Formula, Symmetry, Case, lab value, Functional, Lattice constant a [Å], Lattice constant c [Å], Density [g/cm³], Mean distance to the nearest neighbour [Å], Shortest distance from Sb to its first shell of neighbours [Å], Longest distance from Sb to its first shell of neighbours [Å]
hexagonal Rb3Sb, P6_3/mmc, +1.2% biaxial strain in the (0001) plane, "unstrained Rb3Sb (Na3As type, P63/mmc): a = 6.29, c = 11.17 Å; unstrained Rb3Sb (cubic): density = 3.64 g/cm³ (X-ray density)", DFT (PBEsol), 6.364, 11.09, 3.229, 3.675, 3.674, 4.123